compound	symmetry	system	method	cleavage energy Ecl [J/m^2]
TeAsCl	P6_3mc	two-dimensional (2D) nanosheet, 3L	r2SCAN+D3(BJ)	0.6